{"formula": "gaseous BHF2", "case": "partial pressure 10 Pa in 100 Pa of N2", "xc": "unimolecular rate theory on ωB97M-V//PBE0-D3(BJ)", "remark": "this method missed its lab check on main-group rates", "log10 k_uni (k_uni in s⁻¹, summed over all one-step decomposition channels) at 100 °C": -46.3, "log10 k_uni (k_uni in s⁻¹, summed over all one-step decomposition channels) at 200 °C": -34.0, "log10 k_uni (k_uni in s⁻¹, summed over all one-step decomposition channels) at 300 °C": -26.1, "log10 k_uni (k_uni in s⁻¹, summed over all one-step decomposition channels) at 400 °C": -20.5}